DFT results

1. monoclinic K4InI3Br2 (C2/m, No. 12), +2% uniaxial strain along [010]: DFT (PBEsol) mean atomic volume 40.0 A^3/atom
2. orthorhombic V2Al (Cmcm, No. 63), +3% biaxial strain in the (010) plane, other dimensions held: PET-MAD-S 1.6 (machine-learned potential) total energy per atom referenced to zero strain 21.54 meV per atom, average in-plane normal stress (+ tensile, − compressive) 7.931 GPa
3. Fe2CoGe (P4/mmm): DFT (r2SCAN) (remark: doubtful; without LO-TO splitting) highest phonon wavenumber at q = 0 (without LO–TO splitting) 279 cm^-1
4. rhombohedral ordered ZrPtGe0.5Sn0.5 (R3m, No. 160): PET-MAD-S 1.6 (machine-learned potential) E_form -1.11 eV atom⁻¹
5. orthorhombic ordered W0.5Mo0.5Si0.5Ge1.5 (Amm2, No. 38): LAK mean atomic volume 14.9 A^3/atom
6. rhombohedral ScZrP2 (R-3m, No. 166): DFT (LDA) density of states within about 0.2 eV of the Fermi energy 0.374 states/eV per atom, average v_F 6.352 10⁵ m/s
7. NaTe (C2/m): DFT (PBEsol) mean atomic volume 29.8 A^3/atom
8. tetragonal TaCu (P4/nmm, No. 129): DFT (r2SCAN) mass density 13.54 g cm⁻³, ⟨d_NN⟩ 2.630 Å, a 3.230 Å, c-axis length 5.750 Å, mean bond length between the Cu site and its 14 nearest neighbours 2.845 Å
9. tetragonal V2Pb (I4/mmm, No. 139): DFT (PBEsol) elastic constant C13 91.96 GPa, elastic constant C33 212.8 GPa, elastic constant C44 80.69 GPa, Voigt-Reuss-Hill Poisson ratio ν_VRH 0.290, aggregate compressional wave velocity V_P 4.730 km/s, transverse sound velocity v_t of the polycrystalline aggregate 2.573 km/s
10. orthorhombic InNbO4 (Pnc2, No. 30): DD-r²SCANH computed minimum direct energy gap 5.667 eV
11. monoclinic CaPb2MoO6 (C2/m, No. 12): DFT (LDA) computed minimum direct energy gap 1.756 eV
12. tetragonal Hf2Au2CuZnAl2 (P-4m2, No. 115): HSE12 density of states within about 0.2 eV of the Fermi energy 0.277 states/eV per atom